First-principles data

When LiHfZr2 (Pmm2) (P = 3 GPa) is calculated with GGA-PBEsol, the a-axis lattice constant is 2.991 Å, the unit cell dimension b is 4.970 Å, the lattice parameter c is 5.404 Å, the ρ is 7.605 g/cm³, the mean nearest-neighbour (NN) spacing is 2.991 Å and the shortest Hf nearest-neighbour distance is 2.991 Å.
We ran GGA-PBEsol on In3GaN3As (P3m1) and found that its a-axis lattice constant is 3.570 Å, its lattice parameter c is 12.30 Å, its ρ is 6.496 g/cm³, its mean nearest-neighbour (NN) spacing is 2.186 Å, its shortest N nearest-neighbour distance is 2.112 Å and its maximum distance from N to its first-shell neighbors is 2.203 Å.
When CdHgS2 (P-4m2) (-2.25% biaxial strain in the (001) plane) is calculated with GGA-PBEsol, the a-axis lattice constant is 4.058 Å, the lattice parameter c is 6.035 Å, the ρ is 6.302 g/cm³, the mean nearest-neighbour (NN) spacing is 2.523 Å, the shortest Cd nearest-neighbour distance is 2.518 Å and the maximum distance from Cd to its first-shell neighbors is 2.518 Å.
When InGa3Al2P6 (Pm) (uniaxial [010] strain of +1.5%) is calculated with GGA-PBE, the a-axis lattice constant is 5.533 Å, the unit cell dimension b is 4.001 Å, the lattice parameter c is 11.85 Å, the ρ is 3.568 g/cm³, the mean nearest-neighbour (NN) spacing is 2.398 Å and the shortest In nearest-neighbour distance is 2.536 Å.
When WRuO4 (Cmmm) (-2% biaxial strain in the (010) plane) is calculated with GGA-PBEsol, the a-axis lattice constant is 6.622 Å, the unit cell dimension b is 6.885 Å, the lattice parameter c is 2.723 Å, the ρ is 9.333 g/cm³, the mean nearest-neighbour (NN) spacing is 1.935 Å and the shortest Ru nearest-neighbour distance is 1.969 Å.
When Cu3Ni3In2Sb2 (Pmm2) (-3.6% (001) biaxial strain) is calculated with GGA-PBEsol, the a-axis lattice constant is 4.029 Å, the unit cell dimension b is 5.029 Å, the lattice parameter c is 7.619 Å, the ρ is 9.034 g/cm³, the mean nearest-neighbour (NN) spacing is 2.456 Å and the shortest In nearest-neighbour distance is 2.514 Å.
We ran PBE+D3(BJ) on mercuric fluoride (P4_2/mnm) and found that its a-axis lattice constant is 5.038 Å and its ρ is 7.548 g/cm³.
When In3Ga2N5 (Cm) is calculated with GGA-PBEsol, the a-axis lattice constant is 11.27 Å, the unit cell dimension b is 3.373 Å, the lattice parameter c is 8.301 Å, the ρ is 6.704 g/cm³, the mean nearest-neighbour (NN) spacing is 2.007 Å and the β (conventional cell) is 119.6 degrees.
We ran GGA-PBEsol on Sn2GeSiO8 (Cmm2) and found that its a-axis lattice constant is 6.407 Å, its unit cell dimension b is 6.422 Å, its lattice parameter c is 6.027 Å, its ρ is 6.242 g/cm³ and its mean nearest-neighbour (NN) spacing is 1.874 Å.
We ran GGA-PBEsol on ZrTiSiGe (Pm) (+1.5% (001) biaxial strain) and found that its a-axis lattice constant is 5.270 Å, its unit cell dimension b is 3.803 Å, its lattice parameter c is 6.707 Å, its ρ is 5.926 g/cm³, its mean nearest-neighbour (NN) spacing is 2.603 Å and its shortest Zr nearest-neighbour distance is 2.688 Å.
We ran GGA-PBEsol on CdZnSe2 (P63mc) (+1.5% biaxial strain in the (0001) plane) and found that its a-axis lattice constant is 4.192 Å, its lattice parameter c is 13.52 Å, its ρ is 5.421 g/cm³, its mean nearest-neighbour (NN) spacing is 2.505 Å, its shortest Se nearest-neighbour distance is 2.445 Å and its maximum distance from Se to its first-shell neighbors is 2.631 Å.
We ran GGA-PBEsol on GaAl5 (C2/m) and found that its a-axis lattice constant is 12.38 Å, its ρ is 3.469 g/cm³, its mean nearest-neighbour (NN) spacing is 2.791 Å and its β (conventional cell) is 103.4 degrees.